First-principles data

Q: What does r2SCAN ΔSCF give for Ge on La's site in hexagonal La2O3 [P-3m1] (charge -1, atom: O with 1 Ge at 1.91 Å and 3 La at 2.48 to 2.62 Å, 1.9 Å from the defect) (remark: such values missed their lab check)?
A: The O 1s core-level shift relative to the same site in the perfect crystal is 0.36 eV, the O 1s core-level binding energy shift relative to the average over O sites in the perfect crystal is 0.49 eV, the O 1s BE shift due to initial-state effects, relative to the same lattice site in the pristine bulk is 0.43 eV and the screening contribution to the O 1s binding-energy shift with respect to the corresponding site in the pristine crystal is -0.07 eV.

Q: What does r2SCAN ΔSCF give for an O atom (neighbours Ga at 1.89 Å (which has 4 O), Zn at 2.00 Å (3 O), In at 2.10 Å (6 O); 3.55 Å from the defect) at an O vacancy holding one H (charge -1; as H on metal; the missing O was bonded to 2 In and 2 Zn; nearest metals Zn at 1.8 Å, In at 2.1 Å, Zn at 2.1 Å, In at 2.4 Å and Ga at 3.3 Å) in amorphous InGaZnO4 generated with a cooling rate of 270 K/ps (remark: not checked against measurements; a learned potential made the glass; it may ionize in a larger cell; metals trap two of the electrons, and in HSE06 such forms are almost never as stable as charge +1; without the cell's charged background, about 0.2 eV higher per unit of positive charge)?
A: The O 1s XPS binding energy shift vs. the mean over O atoms in the defect-free film is -1.08 eV.

Q: What does LAK ΔSCF on r2SCAN geometries give for a random atom in amorphous In-Ga-Zn oxide (In:Ga:Zn = 1:3:2) (defect-free) (remark: not checked against measurements; a learned potential made the glass)?
A: The mean O 1s core-level binding-energy shift over the 4 sites bonded to 1 In, 1 Ga and 1 Zn (relative to the O mean in the defect-free film) is -0.36 eV, the Zn 2p XPS binding-energy shift from the element's mean in the defect-free film (12-site average) is -0.10 eV, the Zn 2p core-level binding energy shift relative to the Zn average in the defect-free film (minimum over 12 sites) is -0.43 eV, the Zn 2p core-level binding energy shift relative to the Zn average in the defect-free film (maximum over 12 sites) is 0.36 eV, the 1σ width of the Zn 2p core-level shift (CLS) distribution for 12 sites is 0.21 eV and the mean Zn 2p core-level binding-energy shift over the 5 sites bonded to 4 O (relative to the Zn mean in the defect-free film) is -0.16 eV.

Task: estimate the HSE06 ΔSCF on r2SCAN geometries result for an O atom (neighbours Ga at 1.87 Å (which has 4 O), Ga at 1.89 Å (4 O), Zn at 1.90 Å (4 O); 2.84 Å from the defect) at an O vacancy holding one H (charge +1; as H on metal; the missing O was bonded to 3 Ga; nearest metals Ga at 1.7 Å, Ga at 2.0 Å, Ga at 2.7 Å, Zn at 3.2 Å and Zn at 3.2 Å) in amorphous ternary oxide containing gallium and zinc in a mole ratio of 1 to 1 (remark: not checked against measurements; a learned potential made the glass; without the cell's charged background, about 0.2 eV higher per unit of positive charge).
Answer: O 1s XPS binding energy shift vs. the mean over O atoms in the defect-free film 0.07 eV